{"formula": "orthorhombic TcCa₂O₄", "sg": "#55", "xc": "r2SCAN meta-GGA", "largest atom-resolved magnetic moment [μ_B]": 1.71, "spontaneous magnetization [T]": 0.00, "energetic preference for ferromagnetism over the lowest-lying alternative ordering [meV per magnetic atom]": -8}